With PBEsol ΔSCF on r2SCAN+rVV10 geometries, we obtain for an N atom (bonded to 2 C and Ti, and to Zr of the surface; one of 2 alike) of intact adsorbed Ti(NMe2)4 on bare monoclinic ZrO2(-111) (coverage 0.75 per nm²) (remark: its lab check passed, but had no case like this) a core-level N 1s binding energy (from the vacuum level of the adsorbate-free surface, calibrated to one measured line) of 402.82 eV.